Calculated properties

* Li2Ga in Cmcm, (010) surface, 9.4 Å film: DFT-PBEsol surface energy γ 1.29 J/m²
* (112̄0) Al₄N₃P surface in P3m1, #156, slab thickness = 8.2 Å: PBE+D3(BJ) (remark: doubtful: it includes the strain energy of another functional's geometry) surface energy γ 1.25 J/m²
* (010) ordered LiCl₀.₇₅Br₀.₂₅ surface in C2/m, #12, slab thickness = 3.6 Å: DFT (r2SCAN) (remark: doubtful: it includes the strain energy of another functional's geometry) surface energy γ 0.27 J/m²
* rock-salt YSb in Fm-3m, (110) surface, 10.8 Å film: PET-OMat-S (machine-learned potential) surface energy γ 1.03 J/m²
* (001) monoclinic gallia surface, slab thickness = 5.6 Å: DFT (r2SCAN) (remark: doubtful: it includes the strain energy of another functional's geometry) surface energy γ 0.90 J/m²
* (112̄0) Al₃P₂As surface in P3m1, #156, slab thickness = 3.9 Å: DFT (r2SCAN) (remark: doubtful: it includes the strain energy of another functional's geometry) surface energy γ 0.77 J/m²
* (112̄0) ordered In₀.₄Ga₀.₂Al₀.₄As surface in R3m, #160, slab thickness = 6.3 Å: PET-OMAD-S (machine-learned potential) surface energy γ 0.64 J/m²
* (010) ordered InSb₀.₅As₀.₅ surface in Cm, #8, slab thickness = 6.7 Å: PET-MAD-S 1.6 (machine-learned potential) surface energy γ 0.54 J/m²
* (112̄0) ordered In₀.₇₅Al₀.₂₅P surface in P3m1, #156, slab thickness = 8.1 Å: PET-MAD-S 1.6 (machine-learned potential) surface energy γ 0.66 J/m²
* (0001) beta-tin(IV) nitride surface, slab thickness = 8.6 Å: MACE-MPA-0+D3(BJ) (machine-learned potential) surface energy γ 1.52 J/m²
* galena (PbS) in Fm-3m, (110) surface, 6.4 Å film: PET-MAD-S 1.6 (machine-learned potential) surface energy γ 0.68 J/m²
* (0001) dhcp cobalt surface in P6₃/mmc, #194, slab thickness = 18.2 Å: EAM (force field) surface energy γ 2.31 J/m²; vs observed: Co (Fm-3m): mean surface energy = 1.95 J/m² (solid at melting point)
* (100) intermetallic RuCo₆ surface in C2/m, #12, slab thickness = 7.8 Å: DFT-PBEsol surface energy γ 3.16 J/m²
* (100) ordered Hf₀.₅Zr₀.₅Si₂ surface in Pmma, #51, slab thickness = 3.7 Å: PET-MAD-S 1.6 (machine-learned potential) surface energy γ 1.63 J/m²
* (112̄0) GaAlNP surface in P3m1, #156, slab thickness = 5.3 Å: rSCAN (remark: doubtful: it includes the strain energy of another functional's geometry) surface energy γ 0.75 J/m²
* FePd in R-3m, (11-20) surface, 8.1 Å film: MACE-MPA-0 (machine-learned potential) surface energy γ 1.68 J/m²